Re-doped HfS2 (P3̅m1), 11.1% Re_Hf, 1.7×10²¹ cm⁻³, bulk layered structure, periodically repeated neutral impurities, r2SCAN+rVV10 lattice of the pure host, spin-orbit coupling not included
functional: LAK on r2SCAN+rVV10 geometries
remark: not checked against measurements
centre energy of the second-lowest minority-spin Re d band in the conduction band relative to E_v: 3.35 eV
bottom of the second-lowest minority-spin Re d level in the conduction band above the valence band edge: 3.13 eV
E_top of the second-lowest minority-spin Re-d resonance in the conduction band, relative to the valence-band maximum: 3.74 eV
occupation of the second-lowest minority-spin Re d level in the CB: 0.0 %
Re weight of the second-lowest minority-spin Re d state in the conduction band: 34 %

interfacial diffusion of B at the W(110)/TiN(111) coincidence interface with N-terminated TiN, commensurate 14:13 interface supercell, rotated 0.8°, TiN strained 0.8%/-2.2%
functional: PBEsol
remark: the same calculation in r2SCAN missed its lab check; an idealized interface
[-111] diffusion activation energy, migration plus any defect formation: 2.73 eV
[1-12] diffusion activation energy, migration plus any defect formation: 2.73 eV
activation energy in the easiest direction minus the bulk value: 1.13 eV
activation energy of the triple product sδD_gb minus that of bulk diffusion (easiest direction): -0.80 eV

amorphous indium-gallium oxide (2:1 In:Ga), O atom (bonded to 3 In and 1 Ga; 3.25 Å from the defect) at an O vacancy (charge 0; the missing O was bonded to 2 In and 1 Ga; nearest metals Ga at 1.5 Å, In at 1.9 Å, In at 2.4 Å, In at 3.2 Å and Ga at 3.3 Å)
functional: r2SCAN
remark: not checked against measurements; a learned potential made the glass; with the core hole its sign may differ
initial-state O 1s core-level binding energy shift relative to the O average in the defect-free film: 0.20 eV
O 1s BE shift (initial state only, same atom, defective minus pristine): -0.14 eV

H-decorated V_O near the interface between amorphous SiO2 and the (-201) face of β-Ga2O3, interface 1, 1.0 Å deep in β-Ga2O3
functional: TASK
remark: one site in one model; a metastable level in HSE06; the passivant doesn't stay bonded at the defect; an unsure charge correction; its depth differs with its charge; the same calculation in HSE06 missed its lab check
ε(+3/+2) above the β-Ga2O3 valence band maximum: 4.07 eV

Ta migration in bulk Cu
functional: r2SCAN
remark: this method missed its lab check
Ta_Cu–V_Cu pair migration barrier: 0.77 eV

ZrO2 in space group Pca2₁ (No. 29), (011) film, +2% biaxial strain, homogeneous switching via the tetragonal phase
functional: LDA
remark: the same calculation in r2SCAN+rVV10 missed its lab check; real films switch at far lower fields
intrinsic E_c from the steepest slope of the path (forward): 10.8 MV/cm
E_c,int from the path's maximum slope, backward direction: 10.9 MV/cm

a shorted capacitor of polar (Pca21) ZrO2 (001) between Mo(110) electrodes, 8 cation planes thick, bcc Mo strained to fit the film, abrupt single-domain model, polarization counted from cubic fluorite, with 1 O removed for each outermost cation at its top interface
functional: TASK on r2SCAN+rVV10 geometries
remark: not checked against measurements
difference in average electron barrier height of the two interfaces (polarization up minus down): -0.54 eV

O vacancy with added 2 H near the interface of SiO2 on the polar faces of 4H-SiC, 2.6 Å into the amorphous SiO2 from interface 1, the Si face (0001) of 4H-SiC against SiO2
functional: HISS
remark: one site in one model; includes a wider rearrangement of the stack; its rebonding leaves an atom further out short of a bond; the same calculation in HSE06 missed its lab check
position of the +2/0 charge transition level relative to the valence-band maximum of 4H-SiC: 1.27 eV

beta-Ga2O3 (C2/m, No. 12), N interstitial defect, 1 × 10²⁰ cm⁻³ neutral defects, each with 1 unpaired spin
functional: r2SCAN + T-matrix and Boltzmann transport
remark: this method missed its lab check; leaves out scattering by the defect's spin or reorientation
mean phonon relaxation rate due to defect scattering at 1.5 THz: 1.2 ns⁻¹
mean phonon relaxation rate due to defect scattering at 2 THz: 4.7 ns⁻¹
mean phonon relaxation rate due to defect scattering at 3 THz: 40 ns⁻¹
mean phonon relaxation rate due to defect scattering at 4 THz: 62 ns⁻¹
mean phonon relaxation rate due to defect scattering at 6 THz: 67 ns⁻¹

clean Mo(110), surface Mo atom (bonded to H and 10 Mo; level with the adsorbate-free surface's top heavy atom) beside reacted Hf(MeCp)2Me(OMe) (rearranged), θ = 0.65 nm⁻²
functional: r2SCAN ΔSCF on r2SCAN+rVV10 geometries
remark: its lab check passed, but had no case like this; other products may be lower
Mo 3d5/2 binding energy (referenced to the Fermi level, calibrated to one measured line): 227.72 eV
molybdenum 3d5/2 core-electron binding energy shift (ΔCEBE) from the same level in the substrate: -0.18 eV
Mo 3d5/2 CLS in the initial-state approximation, relative to the substrate peak: -0.07 eV
core-hole screening contribution to the Mo 3d5/2 BE shift relative to the substrate signal: -0.11 eV

zinc blende Si0.5Ge0.5, O–H defect pair (O_i–H_i), ordered-alloy cell, N↑ − N↓ equivalent to 1 μB with defect charge 0 and 0 μB with defect charge -1
functional: HSE06 + one-dimensional multiphonon theory
remark: one charge is never the lowest (negative U); the carrier changes its orbital on the way; from an extrapolated curve; near or past the s-wave limit, so it only shows fast capture; such values missed their lab check badly, and real capture can be far faster
direct nonradiative multiphonon hole capture cross section at T = 300 K, initial charge state -1: 2.5e-13 cm²
direct nonradiative multiphonon hole capture cross section at T = 150 K, initial charge state -1: 4.6e-13 cm²
direct nonradiative multiphonon hole capture cross section at T = 450 K, initial charge state -1: 1.6e-13 cm²
hole capture coefficient C_p at 300 K by direct multiphonon capture, initial charge state -1: 4.2e-06 cm³/s
E_a of the hole-capture cross-section σ_p(T) around 300 K (initial charge state q = -1): -0.03 eV

sapphire (Al2O3), Y–Cl defect pair (Y_Al–Cl_O), charge 0, spin 1/2, about C1 symmetry, nucleus: O with 3 Al at 1.83 to 1.97 Å and 1 Y at 2.35 Å, 2.35 Å from the atom with the most spin
functional: r2SCAN on HSE06 geometries
remark: this charge is never the stable one; in a test radical the isotropic part was over 25% off the all-electron value
isotropic part of the ¹⁷O hyperfine tensor: -23.8 MHz
¹⁷O dipolar hyperfine coupling T (A∥ = a_iso + 2T): -2.12 MHz

Re on Ti's site in amorphous TiB2, mean over sites
functional: PBEsol on r2SCAN geometries
remark: not checked against measurements; a learned potential made the glass
E_f of the substitutional defect relative to bulk Re and bulk Ti: 1.25 eV

reaction CH3* → CH2* + H* on Si-terminated C54-TiSi2(111) precovered with 10.3 CH3 per nm², supercell area of 1.36 nm²
functional: rev-vdW-DF2
remark: this method missed its lab check on clean surfaces' barriers; the surface itself rearranges; the layer rearranges into a lower form than its reference; the layer has a lower arrangement that the search missed; counts from the reactant's rearranged layer; may include a further rebuilding of the surface
reaction barrier measured from the adsorbed reactant: 0.91 eV

gas-phase reaction MnCp(CO)2(NMe3) → MnCp(CO)(NMe3) + CO
functional: ωB97M-V//PBE0-D3(BJ)
remark: this method missed its lab check; unsure, as CCSD(T) disagrees; a ground state's spin is unsure
reaction free energy at 700 K and 1 bar: 5 kJ mol⁻¹

wurtzite AlN, Mg–Ge defect pair (Mg_Al–Ge_Al), charge +1, spin 1/2, about Cs symmetry, nucleus: Al with 4 N at 1.87 to 1.91 Å, 1.91 Å from the atom with the most spin
functional: DD-PBE0 on HSE06 geometries
quadrupole coupling constant C_Q(²⁷Al): 5.65 MHz
integrated spin magnetization in the atom's Voronoi volume: -0.003 electrons

amorphous InGaZnO4 with a low mass density of 4.75 g cm⁻³, Ga atom (bonded to 4 O; 3.93 Å from the defect) at an O vacancy (charge 0; the missing O was bonded to 2 In and 1 Ga; nearest metals Ga at 1.4 Å, In at 2.0 Å, In at 2.0 Å, Ga at 3.1 Å and Zn at 3.1 Å)
functional: LAK on r2SCAN geometries
remark: such values missed their lab check; a learned potential made the glass
gallium-71 quadrupolar coupling C_Q: 12.8 MHz

NbC (Fm-3m), Ta migration by the vacancy mechanism, on Nb's site, paired with a vacancy of Nb
functional: RPBE on r2SCAN geometries
remark: not checked against measurements; the ideal crystal is unstable in this method
impurity–vacancy binding energy (positive if attractive): 0.04 eV

amorphous In-Ga oxide (In:Ga = 3:1), O atom (neighbours In at 2.13 Å (which has 6 O), In at 2.21 Å (6 O), In at 2.31 Å (6 O), In at 2.64 Å (7 O)), defect-free, quenched sample 8, 1 eV broadening, energy scale calibrated to ZnO's measured peak
functional: LAK with a full core hole on r2SCAN geometries
remark: not checked against measurements; a learned potential made the glass
peak absorption cross section at the oxygen K edge (1st peak out of 2): 1.12 Mb
absolute height of the 2nd of 2 peaks in the oxygen K-edge absorption spectrum: 0.79 Mb

[Zn(C10H12N2O8)(OH)]3- (solvent: water), distorted octahedral, singlet, ligand bound by 2 amine N and 3 carboxyl O; ligand, in any protonation state: ethylenediaminetetraacetate
functional: B3LYP-D4/C-PCM with no outer waters
O–H bond length for the most positively charged H: 0.967 angstrom
vibrational zero-point energy: 651.1 kJ mol⁻¹
coordination number of zinc: 6

TiN(001)/monoclinic HfO2(010)/TiN(001) capacitor, Ti atom (bonded to 1 C at 1.95 Å and 5 N at 2.08 to 2.21 Å; bonded to the added C; in the electrode's outer plane) at interstitial C (2.1 Å into the monoclinic HfO2(010) from the electrode's outer plane) in a stack
functional: r2SCAN
remark: one small model of the interface; the stack has a lower, rebuilt form; includes a wider rearrangement of the stack; atoms move off their sites
titanium net charge from Bader partitioning of the ground-state density: 1.90 e

amorphous indium-gallium oxide (1:5 In:Ga), O atom (bonded to 1 In and 2 Ga; 3.09 Å from the defect) at an O vacancy holding two H (charge 0; as two H on metals; the missing O was bonded to 3 Ga; nearest metals Ga at 1.9 Å, Ga at 1.9 Å, Ga at 2.1 Å, Ga at 3.1 Å and Ga at 3.6 Å)
functional: r2SCAN
remark: such values missed their lab check; a learned potential made the glass
electric quadrupole coupling constant C_Q of the O-17 nucleus: 4.69 MHz
quadrupolar asymmetry parameter η_Q: 0.39

amorphous indium-gallium oxide (1:2 In:Ga), O atom (bonded to 2 In and 1 Ga; to 2 In and 2 Ga without the defect; 3.10 Å from the defect) at interstitial H (charge +1; as a hydroxyl; nearest metals Ga at 2.2 Å, Ga at 2.4 Å, Ga at 2.5 Å, In at 2.9 Å and Ga at 3.3 Å)
functional: LAK on r2SCAN geometries
remark: such values missed their lab check; a learned potential made the glass
electric quadrupole coupling constant C_Q of the O-17 nucleus: 4.02 MHz

gaseous Si(SiMe3)F2, name: difluoro(trimethylsilyl)silicon
functional: binary-encounter-Bethe (BEB) theory on G0W0 levels//ωB97X-D3(BJ)
remark: not checked against measurements
peak position of the electron-impact ionization cross section: 76 eV